At the ωB97M-V/SMD//B3LYP-D4 level, the aqueous reaction H2O + GeF(SiH3)3 → GeF(OH)(SiH3)2 + SiH4 (undissociated molecules at 1 mol/L in pure water, no explicit solvent) (remark: checked against only a few measurements) shows a Gibbs energy of reaction at 25 °C of -25.7 kJ/mol and an electronic energy of reaction of -9.7 kJ/mol. According to r²SCAN+rVV10, Hf0.5Zr0.5O2, tetragonal, S.G. P42/nmc, 6.25% of cation sites occupied by Sn (clamped to the polar phase's (111) plane at 0% biaxial strain, in its own lowest orientation, one quasi-random Hf15Zr15Sn2O64 cell) (remark: not checked against measurements) has a shortest edge of the pseudocubic cell of 5.063 Å, a middle edge of the pseudocubic cell of 5.067 Å and a longest edge of the pseudocubic cell of 5.218 Å. At the RPBE level, the Si_Al substitution at the CSL Σ3 (112)[1-10] symmetric tilt boundary in Al3Sc with the L1_2 structure (one solute atom per 1.64 nm²) (remark: not checked against measurements; the cut leaves faces that lie above the crystal's plain ones) shows a Rice-Wang change in the work of separation per solute atom (negative if embrittling) (solute at its most stable site on either fracture surface) of -0.25 eV. At the r²SCAN+rVV10 level, NO adsorbed on bare Ti(0001) (coverage 0.84 per nm², intact) (remark: this method missed its lab check; the slab's magnetism is unchecked; the slab's magnetism is probably much exaggerated; at best metastable, as a reacted form is lower in r2SCAN+rVV10) shows an adsorption energy (negative if bound) of -5.86 eV. At the LAK on r²SCAN geometries level, an O atom (bonded to 4 In; 2.74 Å from the defect) at interstitial H (charge -1; as H on metal; nearest metals Zn at 1.7 Å, In at 2.0 Å, In at 2.8 Å, In at 3.0 Å and Zn at 3.1 Å) in amorphous phase of In-Ga-Zn-O with 5:1:6 cation stoichiometry (remark: such values missed their lab check; a learned potential made the glass; usually not the lowest form at this charge) shows a quadrupole coupling C_Q of ¹⁷O of 1.67 MHz. According to PBEsol ΔSCF on r²SCAN+rVV10 geometries, a surface Hf atom (bonded to 5 O, and to 2 F of the adsorbate; 1.3 Å below the adsorbate-free surface's top heavy atom) beside reacted ClF3 (split into ClF (on O) and 2 × F (on Hf)) on HfO2(-111) (monoclinic, clean surface) (coverage 0.76 per nm²) (remark: its lab check passed, but had no case like this; its calibration, in a metal, may not carry over; other products may be lower; less sure for a transition metal in a compound) has a core-level Hf 4f7/2 binding energy (from the vacuum level of the adsorbate-free surface, calibrated to one measured line) of 21.50 eV. According to r²SCAN, an In atom (bonded to 5 O at 2.05 to 2.46 Å) in amorphous In-Ga-Zn oxide (In:Ga:Zn = 1:4:1) (defect-free, quenched sample 1) (remark: such values missed their lab check, which had only other elements; a learned potential made the glass) has a quadrupole coupling C_Q of ¹¹⁵In of 197 MHz and a field-gradient asymmetry η of 0.56. At the ωB97M-V with measured sublimation enthalpies and rev-vdW-DF2's formation energy of the solid level, the reaction 1/2 [Cu(iPr-amd)]2(g) + 2 Al(C2H5)3(g) → CuAl(s) + Al(iPr-amd)(C2H5)2(g) + 4 C2H4(g) + 2 H2(g) (iPr-amd: N,N'-diisopropylacetamidinate) (remark: this method missed its lab check) shows a reaction enthalpy at 298 K of 0.78 eV.